Simulation summary

monoclinic Mg3Sc2Ge (#6) by r²SCAN+SOC (remark: doubtful: it includes the strain energy of another functional's geometry) -> formation energy -0.18 eV per atom
LiAg2PCl6 (R3) by SevenNet-0+D3(BJ) (machine-learned potential) -> formation energy -0.86 eV per atom
cubic ZrY3O (#221) by DFT (LDA) -> formation energy -1.31 eV per atom
monoclinic Ge2TiTe4 (#12) by GAM -> formation energy -0.04 eV per atom
CsNbCl3 (P63/mmc) by DFT (LDA) (remark: doubtful: it includes the strain energy of another functional's geometry) -> formation energy -1.65 eV per atom
CeNi2In (Fm-3m) by optPBE-vdW -> formation energy -0.34 eV per atom
monoclinic Al3GaInY2N7 (#8) by DFT-PBEsol -> formation energy -1.06 eV per atom
TiSiSe (P4/nmm) by DFT-PBEsol -> formation energy -0.96 eV per atom
cubic GaHgIr2 (#225) by hybrid DFT (HSE06) -> formation energy 0.07 eV per atom
CsZnAlP2 (C2/m) by hybrid DFT (HSE06) -> formation energy -0.57 eV per atom
tetragonal SnCuPd2 (#123) by TM -> formation energy -0.45 eV per atom
orthorhombic SnGa2Sr3Ge (#44) by PET-OMat-S (machine-learned potential) -> formation energy -0.58 eV per atom
trigonal Zr3S2Se2Te2 (#156) by HSE06+D3(BJ) (remark: doubtful: it includes the strain energy of another functional's geometry) -> formation energy -1.45 eV per atom
InGaZnO4 (R3m) by MACE-MPA-0 (machine-learned potential) -> formation energy -1.80 eV per atom
cubic RuBa2LiO6 (#225) by SevenNet-0 (machine-learned potential) -> formation energy -1.91 eV per atom
NaAg2GeSi (I4mm) by DFT (r2SCAN) -> formation energy 0.04 eV per atom
hexagonal MoCrB4 (#191) by DFT-PBEsol -> formation energy -0.36 eV per atom
monoclinic PtHfTe4 (#10) by rev-vdW-DF2 -> formation energy -0.48 eV per atom
tetragonal PbYBa (#139) by DFT-PBEsol -> formation energy -0.54 eV per atom
tetragonal Al5FeNi4 (#123) by DFT-PBEsol -> formation energy -0.63 eV per atom
hexagonal SnV4C2Se (#187) by DFT-PBEsol -> formation energy -0.55 eV per atom
Mg3S2Te (P63mc) by DFT (LDA) (remark: doubtful: it includes the strain energy of another functional's geometry) -> formation energy -1.24 eV per atom
HfCr2In (P4/mmm) by SCAN (remark: not the ground state) -> formation energy 0.05 eV per atom
tetragonal In4AgY5 (#123) by PET-OMat-S (machine-learned potential) -> formation energy -0.48 eV per atom